Simulation summary

formula	symmetry	functional	shear modulus G [GPa]	elastic modulus [GPa]
ThCr2Si2-type Co2Si2Sr	-	PBEsol	69	166
intermetallic YMoFe11	Imm2, #44	r²SCAN	78	198